r²SCAN+rVV10 gives a shorted FeCAP made of (001)-oriented Pca21 Hf0.5Zr0.5O2 and W(110) electrodes (8 cation planes thick, ordered alloy, bcc W strained to fit the film, abrupt single-domain model, polarization counted from cubic fluorite, with Mg in place of all the outermost cations and 1 O removed for each outermost cation at its top interface, polarized toward the top interface, at the interface that the polarization points away from) (remark: not checked against measurements; the film became distorted at an interface) a Hf(film)–W(electrode) contacts per unit interface area of 15.1 per nm², a length of the shortest contact between hafnium in the film and tungsten in the electrode of 2.95 Å and a mean contact distance d(Hf_film–W_electrode) of 3.52 Å.